[RPBE//r2SCAN+rVV10] hydroxylated monoclinic HfO2 (001) slab, 7.6 bridging OH per nm², 7.6 OH per nm² replaced by F, reaction OH(surface) + HF(g) → F(surface) + H2O(g), surface area of 1.05 nm² per cell (remark: not checked against measurements): mean energy of reaction for building up this coverage from zero = -0.49 eV, ΔEr averaged over the coverage interval starting at 5.7 nm⁻² and ending at this coverage = -0.45 eV
[rev-vdW-DF2//r2SCAN+rVV10] bare Cu(100) following iodine adsorption, 1.0 × 10¹⁴ cm⁻² I added, reaction I(g) → I(surface), surface area of 1.01 nm² per cell (remark: r2SCAN+rVV10 missed its lab check): mean energy of reaction for building up this coverage from zero = -3.00 eV
[r2SCAN+rVV10] initially bare anatase TiO2(101), after replacing 3.4 O per nm² by S, reaction O(surface) + 1/2 S2(g) → S(surface) + 1/2 O2(g), surface area of 1.16 nm² per cell (remark: not checked against measurements): mean energy of reaction for building up this coverage from zero = 1.88 eV
[HSE06//r2SCAN+rVV10] Si0.5Ge0.5(100)-(2×1), one H per dimer atom, with 1.6 H per nm² then replaced by Br, reaction H(surface) + HBr(g) → Br(surface) + H2(g), surface area of 1.23 nm² per cell (remark: r2SCAN+rVV10 missed its lab check on metals; one random arrangement of the alloy): mean energy of reaction for building up this coverage from zero = -0.72 eV, ΔEr averaged over the coverage interval starting at 0.8 nm⁻² and ending at this coverage = -0.72 eV
[r2SCAN+rVV10] rearranged form of amorphous Si3N4 with NH2 and NH, after replacing 1.7 NH2 per nm² by Br, reaction NH2(surface) + HBr(g) → Br(surface) + NH3(g), 1.16 nm² cell (remark: not checked against measurements; its edge-sharing tetrahedra may be unusually reactive; one patch of a glass that a learned potential made): mean energy of reaction for building up this coverage from zero = -0.45 eV, ΔEr averaged over the coverage interval starting at 0.9 nm⁻² and ending at this coverage = -0.39 eV
[RPBE//r2SCAN+rVV10] F-containing a-Al2O3 after O → 2 F exchange at 1.8 O/nm² (rearranged structure), reaction O(surface) + 2 HF(g) → 2 F(surface) + H2O(g), surface area of 1.11 nm² per cell (remark: not checked against measurements; a rebuilt layer, which a real surface needn't reach; one patch of a glass that a learned potential made): mean energy of reaction for building up this coverage from zero = -1.12 eV, ΔEr averaged over the coverage interval starting at 0.9 nm⁻² and ending at this coverage = -1.00 eV
[rev-vdW-DF2//r2SCAN+rVV10] bare Al(111) following sulfur adsorption, 3.6 × 10¹⁴ cm⁻² S added, reaction H2S(g) → S(surface) + H2(g), surface area of 0.83 nm² per cell (remark: r2SCAN+rVV10 missed its lab check): mean energy of reaction for building up this coverage from zero = -1.83 eV
[rev-vdW-DF2//r2SCAN+rVV10] α-cristobalite SiO2(101) hydroxylated with 4.9 single silanols per nm², with F in place of 1.2 OH per nm², reaction OH(surface) + 1/2 F2(g) → F(surface) + 1/2 O2(g) + 1/2 H2(g), surface area of 1.63 nm² per cell (remark: not checked against measurements): mean energy of reaction for building up this coverage from zero = -0.60 eV
[HSE06//r2SCAN+rVV10] Si(111)(2×2) + 3.9 H/nm², adsorbed on the bare adatom–rest-atom surface, reaction H(g) → H(surface), surface area of 1.53 nm² per cell (remark: r2SCAN+rVV10 missed its lab check on metals): mean energy of reaction for building up this coverage from zero = -3.23 eV
[r2SCAN+rVV10] bare Ru(0001) following chlorine adsorption, 1.3 × 10¹⁴ cm⁻² Cl added, reaction 1/2 Cl2(g) → Cl(surface), surface area of 0.76 nm² per cell (remark: this method missed its lab check): mean energy of reaction for building up this coverage from zero = -2.82 eV
[HSE06//r2SCAN+rVV10] AlN(0001), with NH2 on three in four of the top Al atoms and NH3 on the rest, after replacing 6.0 NH2 per nm² by Cl, reaction NH2(surface) + 1/2 Cl2(g) → Cl(surface) + 1/2 N2(g) + H2(g), 1.00 nm² cell (remark: not checked against measurements; a rebuilt layer, which a real surface needn't reach; the polar slab has an unscreened field): mean energy of reaction for building up this coverage from zero = -0.78 eV